Simulation summary

GGA-PBE predicts that Co3 Fe1 Mn1 Ni3 [P4mm, no. 99] has a ΔEf of -0.03 eV atom⁻¹. MACE-MPA-0 (machine-learned potential) gives Ba2CaSn3O9 [Amm2] a ΔEf of -2.30 eV atom⁻¹. DFT-LDA gives K1 La1 O6 Ti2 [Pmm2, no. 25] (remark: doubtful: it includes the strain energy of another functional's geometry) a ΔEf of -3.43 eV atom⁻¹. GGA-PBEsol predicts that Cd3 In1 O6 Sc1 [R3m, no. 160] has a ΔEf of -1.68 eV atom⁻¹. PET-OMat-S+D3(BJ) (machine-learned potential) gives Al1 In2 N5 Sc2 [Cm, no. 8] a ΔEf of -0.99 eV atom⁻¹. rev-vdW-DF2 gives Al1 B5 N6 [Amm2, no. 38] (remark: doubtful: it includes the strain energy of another functional's geometry) a ΔEf of -1.10 eV atom⁻¹. GGA-PBE gives Co2 Ni1 Si6 [Immm, no. 71] a ΔEf of -0.39 eV atom⁻¹. PET-MAD-S 1.6 (machine-learned potential) predicts that RuAs4 [P21/c] has a ΔEf of -0.23 eV atom⁻¹. MACE-MPA-0 (machine-learned potential) predicts that C2 Nb1 Si1 Ta2 [I4mm, no. 107] has a ΔEf of -0.32 eV atom⁻¹. rev-vdW-DF2 predicts that W2Ta2STe7 [Cm] has a ΔEf of -0.27 eV atom⁻¹. GGA-PBE gives As1 Nb2 S4 Sc1 [P-3m1, no. 164] a ΔEf of -0.86 eV atom⁻¹. MACE-MPA-0+D3(BJ) (machine-learned potential) predicts that Mo4 S1 Se1 Te6 [Pm, no. 6] has a ΔEf of -0.39 eV atom⁻¹. GGA-PBEsol gives Br1 Sb3 Se4 [C2/m, no. 12] a ΔEf of -0.36 eV atom⁻¹. PET-OMAD-S (machine-learned potential) predicts that ordered Sc₀.₅Al₀.₅N [P-3m1, no. 164] has a ΔEf of -1.67 eV atom⁻¹. GGA-PBEsol gives CsCu3HfSe4 [P-43m] a ΔEf of -0.50 eV atom⁻¹. r²SCAN+rVV10 gives C1 Ge2 Si2 Sn1 [P3m1, no. 156] a ΔEf of 0.36 eV atom⁻¹. r²SCAN predicts that B1 N2 Sb1 [P-6m2, no. 187] (remark: doubtful: it includes the strain energy of another functional's geometry) has a ΔEf of 1.10 eV atom⁻¹. AM05 gives C2 Ge2 Si3 Ta1 [Cmm2, no. 35] (remark: doubtful: it includes the strain energy of another functional's geometry) a ΔEf of 0.33 eV atom⁻¹. MACE-MPA-0 (machine-learned potential) predicts that Co1 Cr1 Sn2 [P2/m, no. 10] has a ΔEf of 0.08 eV atom⁻¹. MACE-MPA-0 (machine-learned potential) predicts that scandium tantalate (ScTaO₄) [Cmmm, no. 65] has a ΔEf of -3.33 eV atom⁻¹. DFT-LDA gives B5 N6 Sb1 [P3m1, no. 156] (remark: doubtful: it includes the strain energy of another functional's geometry) a ΔEf of -0.74 eV atom⁻¹. r²SCAN predicts that Fe3Rh4In [Pmmm] (remark: doubtful: it includes the strain energy of another functional's geometry) has a ΔEf of -0.26 eV atom⁻¹. GGA-PBE predicts that Ta5NbC6 [Pmmm] has a ΔEf of -0.66 eV atom⁻¹. GGA-PBE predicts that Cd1 Mg1 S1 Se1 [P3m1, no. 156] has a ΔEf of -0.98 eV atom⁻¹. PBE+U predicts that Ag1 F9 Mn1 Tl4 [Pmc2₁, no. 26] has a ΔEf of -2.14 eV atom⁻¹. BLYP gives Be5 Cd1 Sb4 [P-42m, no. 111] (remark: doubtful: it includes the strain energy of another functional's geometry) a ΔEf of 0.60 eV atom⁻¹. MACE-MPA-0 (machine-learned potential) gives ordered Mg₀.₇₅Zn₀.₂₅O [P-6m2, no. 187] a ΔEf of -2.47 eV atom⁻¹. GGA-PBEsol predicts that Co1 Fe1 Ni1 Pt1 [Pmmm, no. 47] has a ΔEf of -0.13 eV atom⁻¹. SevenNet-0 (machine-learned potential) predicts that an atomically thin sheet of S1 Se1 Sn2 Te4 Zr1 (remark: doubtful: it relaxed to a cell whose proportions differ from the given one's by over 8%) has a ΔEf of -0.52 eV atom⁻¹. DFT-LDA gives Bi6 Pb1 S10 [R-3m, no. 166] a ΔEf of -0.51 eV atom⁻¹. PET-MAD-S 1.6 (machine-learned potential) predicts that Ge2 Se3 Sn1 [P-3m1, no. 164] has a ΔEf of -0.22 eV atom⁻¹. GGA-PBE predicts that Re5Ni10In4Sb [R-3m] has a ΔEf of 0.33 eV atom⁻¹.